Simulation summary

When rhombohedral SnCd4Te5 (space group R3m) is calculated with r2SCAN, the direction-averaged hole mass m_h (harmonic mean) is 0.709 m₀.

When trigonal NaCaYF6 (space group P3) is calculated with MVS (remark: doubtful), the direction-averaged hole mass m_h (harmonic mean) is 4.563 m₀.

We ran GAM on tetragonal CuPS3 (space group P42/mnm) (at 3 gigapascals) and found that its direction-averaged hole mass m_h (harmonic mean) is 1.530 m₀.

We ran r2SCAN on hexagonal InGaTe3 (space group P61) and found that its direction-averaged hole mass m_h (harmonic mean) is 0.695 m₀.